Task: estimate the r²SCAN result for O segregated at the Σ3 (112)[1-10] symmetric tilt grain boundary in fcc Cu (lowest-energy site, one solute atom per 0.63 nm²).
Answer: shortest O-Cu distance from the solute 1.95 Å, Bader charge of the O solute -1.11 e and Voronoi volume of the O solute 9.3 Å³